Q: What does r2SCAN give for VRuAs (Pnma, No. 62)?
A: The mean atomic volume is 15 Å^3/atom.

Q: What does r2SCAN give for MnTi₂N₂ (P4/nmm, No. 129)?
A: The volumetric mass density is 5.76 g/cc, the cohesive energy is 5.94 eV atom⁻¹ and the electronic DOS g(EF) is 0.469 per eV per atom.

Q: What does r2SCAN give for YNi₃Sn₂ (P-62m, No. 189)?
A: The mean atomic volume is 17 Å^3/atom.

Task: estimate the r2SCAN+U result for CoPdF₄ (I4₁md, No. 109).
Answer: volumetric mass density 5.19 g/cc and energy above the convex hull of competing phases 16 meV/atom